gaseous SiMe2(SiMe3), name: dimethyl(trimethylsilyl)silicon; binary-encounter-Bethe (BEB) theory on Hartree-Fock orbitals with an ωB97M-V threshold (remark: not checked against measurements); total electron-impact ionization cross section at 8 eV: 0.325 Å²; total electron-impact ionization cross section at 10 eV: 0.823 Å²; total electron-impact ionization cross section at 12 eV: 1.60 Å²; total electron-impact ionization cross section at 15 eV: 3.47 Å²; total electron-impact ionization cross section at 20 eV: 8.65 Å²; total electron-impact ionization cross section at 30 eV: 15.7 Å²
gaseous Rh(CNMe), name: (methyl isocyanide)rhodium; binary-encounter-Bethe (BEB) theory on Hartree-Fock orbitals with an ωB97M-V threshold (remark: not checked against measurements; Hartree-Fock's electronic state may differ from DFT's); total electron-impact ionization cross section at 8 eV: 0.409 Å²; total electron-impact ionization cross section at 10 eV: 0.944 Å²; total electron-impact ionization cross section at 12 eV: 1.74 Å²; total electron-impact ionization cross section at 15 eV: 3.08 Å²; total electron-impact ionization cross section at 20 eV: 5.32 Å²; total electron-impact ionization cross section at 30 eV: 8.61 Å²
gaseous AlH(SMe), name: hydrido(methanethiolato)aluminium; binary-encounter-Bethe (BEB) theory on Hartree-Fock orbitals with an ωB97M-V threshold (remark: not checked against measurements); total electron-impact ionization cross section at 8 eV: 0.0918 Å²; total electron-impact ionization cross section at 10 eV: 0.581 Å²; total electron-impact ionization cross section at 12 eV: 1.47 Å²; total electron-impact ionization cross section at 15 eV: 3.05 Å²; total electron-impact ionization cross section at 20 eV: 5.64 Å²; total electron-impact ionization cross section at 30 eV: 8.73 Å²
gaseous Fe(CO)4, name: tetracarbonyliron; binary-encounter-Bethe (BEB) theory on Hartree-Fock orbitals with an ωB97M-V threshold (remark: not checked against measurements; Hartree-Fock's electronic state may differ from DFT's; a ground state's spin is unsure); total electron-impact ionization cross section at 8 eV: 0.0155 Å²; total electron-impact ionization cross section at 10 eV: 0.335 Å²; total electron-impact ionization cross section at 12 eV: 0.677 Å²; total electron-impact ionization cross section at 15 eV: 1.18 Å²; total electron-impact ionization cross section at 20 eV: 2.59 Å²; total electron-impact ionization cross section at 30 eV: 6.41 Å²
gaseous HfCp(OMe), name: (cyclopentadienyl)(methoxo)hafnium; binary-encounter-Bethe (BEB) theory on Hartree-Fock orbitals with an ωB97M-V threshold (remark: not checked against measurements; Hartree-Fock's electronic state may differ from DFT's; spin-contaminated); total electron-impact ionization cross section at 8 eV: 0.875 Å²; total electron-impact ionization cross section at 10 eV: 2.07 Å²; total electron-impact ionization cross section at 12 eV: 3.50 Å²; total electron-impact ionization cross section at 15 eV: 5.65 Å²; total electron-impact ionization cross section at 20 eV: 9.64 Å²; total electron-impact ionization cross section at 30 eV: 15.3 Å²
gaseous HfI(NMe2)2, name: bis(dimethylamido)iodohafnium; binary-encounter-Bethe (BEB) theory on Hartree-Fock orbitals with an ωB97M-V threshold (remark: not checked against measurements; Hartree-Fock's electronic state may differ from DFT's); total electron-impact ionization cross section at 8 eV: 0.491 Å²; total electron-impact ionization cross section at 10 eV: 1.06 Å²; total electron-impact ionization cross section at 12 eV: 2.89 Å²; total electron-impact ionization cross section at 15 eV: 5.88 Å²; total electron-impact ionization cross section at 20 eV: 11.3 Å²; total electron-impact ionization cross section at 30 eV: 18.7 Å²
gaseous TiCpBr2, name: dibromo(cyclopentadienyl)titanium; binary-encounter-Bethe (BEB) theory on Hartree-Fock orbitals with an ωB97M-V threshold (remark: not checked against measurements; Hartree-Fock's electronic state may differ from DFT's); total electron-impact ionization cross section at 8 eV: 0.0102 Å²; total electron-impact ionization cross section at 10 eV: 0.514 Å²; total electron-impact ionization cross section at 12 eV: 1.58 Å²; total electron-impact ionization cross section at 15 eV: 4.58 Å²; total electron-impact ionization cross section at 20 eV: 9.41 Å²; total electron-impact ionization cross section at 30 eV: 15.8 Å²
gaseous Ca(allyl)2, name: bis(allyl)calcium; binary-encounter-Bethe (BEB) theory on Hartree-Fock orbitals with an ωB97M-V threshold (remark: not checked against measurements); total electron-impact ionization cross section at 8 eV: 0.413 Å²; total electron-impact ionization cross section at 10 eV: 1.67 Å²; total electron-impact ionization cross section at 12 eV: 2.78 Å²; total electron-impact ionization cross section at 15 eV: 4.90 Å²; total electron-impact ionization cross section at 20 eV: 8.83 Å²; total electron-impact ionization cross section at 30 eV: 14.3 Å²
gaseous Ga(OH2), name: aquagallium; binary-encounter-Bethe (BEB) theory on Hartree-Fock orbitals with an ωB97M-V threshold (remark: not checked against measurements); total electron-impact ionization cross section at 8 eV: 1.53 Å²; total electron-impact ionization cross section at 10 eV: 2.32 Å²; total electron-impact ionization cross section at 12 eV: 3.07 Å²; total electron-impact ionization cross section at 15 eV: 3.99 Å²; total electron-impact ionization cross section at 20 eV: 5.10 Å²; total electron-impact ionization cross section at 30 eV: 6.35 Å²
gaseous ReI4, name: rhenium tetraiodide; binary-encounter-Bethe (BEB) theory on Hartree-Fock orbitals with an ωB97M-V threshold (remark: not checked against measurements; its ionization threshold is unsure; Hartree-Fock's electronic state may differ from DFT's); total electron-impact ionization cross section at 8 eV: 0.0172 Å²; total electron-impact ionization cross section at 10 eV: 0.342 Å²; total electron-impact ionization cross section at 12 eV: 2.21 Å²; total electron-impact ionization cross section at 15 eV: 6.70 Å²; total electron-impact ionization cross section at 20 eV: 13.1 Å²; total electron-impact ionization cross section at 30 eV: 20.1 Å²
gaseous BCl(OiPr), name: chloro(isopropoxo)boron; binary-encounter-Bethe (BEB) theory on Hartree-Fock orbitals with an ωB97M-V threshold (remark: not checked against measurements); total electron-impact ionization cross section at 8 eV: 0.00149 Å²; total electron-impact ionization cross section at 10 eV: 0.240 Å²; total electron-impact ionization cross section at 12 eV: 0.461 Å²; total electron-impact ionization cross section at 15 eV: 1.35 Å²; total electron-impact ionization cross section at 20 eV: 4.20 Å²; total electron-impact ionization cross section at 30 eV: 8.69 Å²
gaseous AlMe(CF3), name: methyl(trifluoromethyl)aluminium; binary-encounter-Bethe (BEB) theory on Hartree-Fock orbitals with an ωB97M-V threshold (remark: not checked against measurements); total electron-impact ionization cross section at 8 eV: 0.00121 Å²; total electron-impact ionization cross section at 10 eV: 0.329 Å²; total electron-impact ionization cross section at 12 eV: 0.647 Å²; total electron-impact ionization cross section at 15 eV: 1.25 Å²; total electron-impact ionization cross section at 20 eV: 2.87 Å²; total electron-impact ionization cross section at 30 eV: 5.90 Å²
gaseous SiCpH2, name: (cyclopentadienyl)dihydridosilicon; binary-encounter-Bethe (BEB) theory on Hartree-Fock orbitals with an ωB97M-V threshold (remark: not checked against measurements); total electron-impact ionization cross section at 8 eV: 0.0740 Å²; total electron-impact ionization cross section at 10 eV: 0.590 Å²; total electron-impact ionization cross section at 12 eV: 1.42 Å²; total electron-impact ionization cross section at 15 eV: 3.00 Å²; total electron-impact ionization cross section at 20 eV: 6.19 Å²; total electron-impact ionization cross section at 30 eV: 10.9 Å²
gaseous MoCl(NMe2), name: chloro(dimethylamido)molybdenum; binary-encounter-Bethe (BEB) theory on Hartree-Fock orbitals with an ωB97M-V threshold (remark: not checked against measurements; Hartree-Fock's electronic state may differ from DFT's); total electron-impact ionization cross section at 8 eV: 0.0664 Å²; total electron-impact ionization cross section at 10 eV: 0.376 Å²; total electron-impact ionization cross section at 12 eV: 1.05 Å²; total electron-impact ionization cross section at 15 eV: 2.90 Å²; total electron-impact ionization cross section at 20 eV: 6.36 Å²; total electron-impact ionization cross section at 30 eV: 11.2 Å²
gaseous Rh(acac)3, name: tris(acetylacetonato)rhodium; binary-encounter-Bethe (BEB) theory on Hartree-Fock orbitals with an ωB97M-V threshold (remark: not checked against measurements; Hartree-Fock's electronic state may differ from DFT's); total electron-impact ionization cross section at 8 eV: 0.0778 Å²; total electron-impact ionization cross section at 10 eV: 1.07 Å²; total electron-impact ionization cross section at 12 eV: 2.25 Å²; total electron-impact ionization cross section at 15 eV: 5.22 Å²; total electron-impact ionization cross section at 20 eV: 14.0 Å²; total electron-impact ionization cross section at 30 eV: 28.5 Å²
gaseous Co(CO)2(NO)(NH3), name: amminedicarbonyl(nitrosyl)cobalt; binary-encounter-Bethe (BEB) theory on Hartree-Fock orbitals with an ωB97M-V threshold (remark: not checked against measurements; its ionization threshold is unsure; Hartree-Fock's electronic state may differ from DFT's; spin-contaminated); total electron-impact ionization cross section at 8 eV: 0.0689 Å²; total electron-impact ionization cross section at 10 eV: 0.367 Å²; total electron-impact ionization cross section at 12 eV: 0.744 Å²; total electron-impact ionization cross section at 15 eV: 1.37 Å²; total electron-impact ionization cross section at 20 eV: 3.00 Å²; total electron-impact ionization cross section at 30 eV: 6.90 Å²